r2SCAN+SOC gives HfZrCu2Ga2 [P-3m1] (1 + 1 superlattice) a volume per atom of 16.2 Å³/atom.